Simulation summary

ZnSiPBi in Cc / GGA-PBEsol / lowest optical phonon at the zone centre (negative if imaginary): 47.44 cm⁻¹
Mg<sub>4</sub>Ta<sub>2</sub>O<sub>9</sub> in P-3 / MACE-MPA-0 (machine-learned potential) (remark: doubtful) / lowest optical phonon at the zone centre (negative if imaginary): 46.44 cm⁻¹